Computed values

According to optB88-vdW//rev-vdW-DF2, the bond scission of adsorbed CH$_{2}$CH(CH$_{2}$)O that gives CH$_{2}$CH(CH)O* and H* on molybdenum (111) (remark: the same calculation in rev-vdW-DF2 missed its lab check) has an activation barrier from the adsorbed reactant of 0.88 eV.

At the optB88-vdW//rev-vdW-DF2 level, the reaction cyclo[C(CH2CH3)CH2CH2CH2CH2CH2]* → cyclo[C(CH2CH3)CH2CH2CH2CH2CH]* + H* on Ru(0001) (remark: the same calculation in rev-vdW-DF2 missed its lab check) shows an activation barrier from the adsorbed reactant of 0.54 eV.

At the optB88-vdW//rev-vdW-DF2 level, OH(a) → H(a) + O(a) on the (111) face of rhodium precovered with oxygen at 7.9 atoms/nm² (A = 1.01 nm²) (remark: the same calculation in rev-vdW-DF2 missed its lab check on clean surfaces' barriers; the layer rearranges into a higher form than its reference, and a lower one may exist; the search may have missed a lower arrangement of the layer) shows an activation barrier from the adsorbed reactant of 1.52 eV, a reverse activation barrier from the separately adsorbed products of 1.09 eV and an energy of the transition state less that on the clean surface, both relative to the gas of 1.25 eV.